Computed values

We ran DFT (PBE) on the (100) surface of TiTaCo2Si2 in Pmn21 (3.6 Å film) and found that its near-Fermi-level density of states (DOS, window half-width ≈ 0.2 eV) is 0.953 states/eV per atom.
We ran r2SCAN meta-GGA on a (112̄0)-oriented surface of B₂NP in R3m (4.3 Å slab) and found that its specific surface energy is 1.01 J/m².
When LiBC₅ in Amm2 is calculated with DFT (PBE), the lattice parameter a is 3.861 angstrom, the lattice parameter b is 7.646 angstrom, the lattice parameter c is 4.429 angstrom, the ρ_calc is 1.976 g/cm³, the average distance from each atom to its closest neighbor is 1.589 angstrom and the minimum interatomic distance is 1.443 angstrom.
When TaSnSe4 in P2/m is calculated with PET-OMat-S (machine-learned potential) (remark: doubtful: it includes the strain energy of another functional's geometry), the E_f is -0.53 eV atom⁻¹.
When a (110)-oriented surface of tetrataenite (FeNi) (3.5 Å slab) is calculated with DFT (PBEsol), the average distance from each atom to its closest neighbor is 2.393 angstrom, the slab thickness between the outermost nuclei is 1.694 angstrom and the minimum interatomic distance is 2.370 angstrom.
When a (111)-oriented surface of cuprite dicopper oxide (5.0 Å slab) is calculated with PBE+U, the specific surface energy is 0.84 J/m².
We ran DFT (PBEsol) on Pd₃B in Pnma and found that its near-Fermi-level density of states (DOS, window half-width ≈ 0.4 eV) is 0.398 states/eV per atom.
When a (110)-oriented surface of niobium phosphide (NbP) in I4₁md (7.0 Å slab) is calculated with DFT (PBEsol), the electron work function is 4.00 eV.
When the (10-10) surface of wurtzite AlN in P63mc (8.1 Å film) is calculated with r2SCAN+D3(BJ), the ionization potential is 5.87 eV. As measured, AlN (P63mc) has an ionisation energy of 9.5 eV (air-exposed epitaxial film, unchanged after sputter and anneal, synchrotron ARUPS).
We ran revPBE on SiGeCO₆ in P2 (remark: doubtful: it includes the strain energy of another functional's geometry) and found that its E_f is -1.51 eV atom⁻¹.
When a (112̄0)-oriented surface of Al₂GaP₂As in P3m1 (7.8 Å slab) is calculated with DFT (PBEsol), the ionization potential is 5.49 eV.
When the (010) surface of SiO2 in Cc (13.1 Å film) is calculated with rVV10, the ionization potential is 6.60 eV. In experiments on SiO2 (amorphous), the ionisation energy is 9.4 eV.